Formula	Symmetry	Case	Method	Remark	Result
Ti2Se	P63/mmc	on the lattice of Zr2Se	HSE06 hybrid DFT	-	D(E) averaged from about 0.2 eV below to about 0.2 eV above EF 0.636 states/eV per atom
Zr6PdSb	Pm-3, #200	-	DFT-LDA	-	D(E) averaged from about 0.2 eV below to about 0.2 eV above EF 0.848 states/eV per atom
Y2Pt2Zn	Immm	-	TPSS	-	D(E) averaged from about 0.2 eV below to about 0.2 eV above EF 0.666 states/eV per atom
ZrTiZn	P4/nmm	-	HSE06 hybrid DFT	-	D(E) averaged from about 0.2 eV below to about 0.2 eV above EF 0.763 states/eV per atom
W5Ag	Cmmm, #65	+2% biaxial strain in the (001) plane, other dimensions held	r2SCAN+D3(BJ)+SOC	-	D(E) averaged from about 0.2 eV below to about 0.2 eV above EF 0.720 states/eV per atom; strain energy 24.49 meV atom⁻¹; average in-plane stress (tensile positive) 11.61 GPa
MgMoIr2	P4/mmm, #123	-	HISS	-	D(E) averaged from about 0.2 eV below to about 0.2 eV above EF 0.381 states/eV per atom; mean Fermi speed 8.116 10⁵ m/s
Sb4GaPAs4	R3m, #160	-	GGA-PBEsol	-	D(E) averaged from about 0.2 eV below to about 0.2 eV above EF 0.223 states/eV per atom
MoS2	R-3m	on the lattice of HfS2	rVV10+SOC	doubtful	D(E) averaged from about 0.2 eV below to about 0.2 eV above EF 1.258 states/eV per atom; largest local spin magnetic moment μ_spin 0.731 Bohr magnetons; largest magnitude of the atomic orbital moment μL 0.067 Bohr magnetons
Ge5Si2C	P3m1, #156	-0.75% uniaxial strain along [11-20]	TASK	-	D(E) averaged from about 0.2 eV below to about 0.2 eV above EF 0.053 states/eV per atom
MgTa2Sn	P4/mmm, #123	-	DFT-LDA	-	D(E) averaged from about 0.2 eV below to about 0.2 eV above EF 0.419 states/eV per atom; mean Fermi speed 4.505 10⁵ m/s
TiIrCu4	F-43m	-	GGA-PBEsol	-	D(E) averaged from about 0.2 eV below to about 0.2 eV above EF 0.790 states/eV per atom; Hill-averaged shear modulus GH 75.11 GPa; Young's modulus (Voigt–Reuss–Hill average) 200.9 GPa; C11 328.5 GPa; C12 144.6 GPa; C44 65.60 GPa
BaIn5	P6/mmm, #191	-	HSE06 hybrid DFT	-	D(E) averaged from about 0.2 eV below to about 0.2 eV above EF 0.524 states/eV per atom
Ir2Ru	Immm, #71	-	GGA-PBEsol	-	D(E) averaged from about 0.2 eV below to about 0.2 eV above EF 0.858 states/eV per atom; mean Fermi speed 6.108 10⁵ m/s; Drude plasma energy ħω_p averaged over directions 9.225 eV; directionally averaged resistivity–mean free path product 4.426 10⁻¹⁶ Ω m²
Zr2Ag3	P4/nmm, #129	-1% biaxial strain in the (100) plane	r2SCAN+SOC	-	D(E) averaged from about 0.2 eV below to about 0.2 eV above EF 0.587 states/eV per atom
Ag2PS3	Imm2	on the lattice of Ag2AsS3	optB88-vdW	-	D(E) averaged from about 0.2 eV below to about 0.2 eV above EF 0.554 states/eV per atom
Ba2Au3Ga	Pmm2, #25	-	r2SCAN meta-GGA	-	D(E) averaged from about 0.2 eV below to about 0.2 eV above EF 0.546 states/eV per atom
FeCoAl2	Fm-3m	-	GGA-PBEsol	-	D(E) averaged from about 0.2 eV below to about 0.2 eV above EF 0.922 states/eV per atom; mean Fermi speed 2.899 10⁵ m/s; Hill-averaged shear modulus GH 127.8 GPa; Young's modulus (Voigt–Reuss–Hill average) 314.6 GPa; C11 325.9 GPa; C12 129.3 GPa
ScZn3	P63/mmc, #194	on the lattice of TiZn3	HSE06 hybrid DFT	-	D(E) averaged from about 0.2 eV below to about 0.2 eV above EF 0.367 states/eV per atom
NbV2Rh3	P4/mmm, #123	-	r2SCAN meta-GGA	-	D(E) averaged from about 0.2 eV below to about 0.2 eV above EF 0.982 states/eV per atom; Drude plasma energy ħω_p averaged over directions 6.516 eV; basal-plane Drude plasma energy ħω_p 6.802 eV; Drude plasma energy ħω_p along the c axis 5.903 eV; directionally averaged resistivity–mean free path product 6.069 10⁻¹⁶ Ω m²; in-plane ρλ product 5.419 10⁻¹⁶ Ω m²
Ca3Ag2Cu	Cmmm, #65	-	r2SCAN meta-GGA	-	D(E) averaged from about 0.2 eV below to about 0.2 eV above EF 0.728 states/eV per atom; Drude plasma energy ħω_p averaged over directions 6.222 eV; directionally averaged resistivity–mean free path product 9.490 10⁻¹⁶ Ω m²
Hf2WGa3	R-3m, #166	-	GGA-PBEsol	-	D(E) averaged from about 0.2 eV below to about 0.2 eV above EF 0.526 states/eV per atom; Hill-averaged shear modulus GH 90.59 GPa; Young's modulus (Voigt–Reuss–Hill average) 228.4 GPa; C11 258.5 GPa; C12 95.95 GPa; C13 108.5 GPa
Ti5Ir	Cmmm	-	HSE06 hybrid DFT	-	D(E) averaged from about 0.2 eV below to about 0.2 eV above EF 0.808 states/eV per atom
MgZrPdGa	F-43m	-	OFR2	-	D(E) averaged from about 0.2 eV below to about 0.2 eV above EF 0.397 states/eV per atom; mean Fermi speed 5.643 10⁵ m/s
CaZn3In	I4mm	-	PBEsol+SOC	-	D(E) averaged from about 0.2 eV below to about 0.2 eV above EF 0.430 states/eV per atom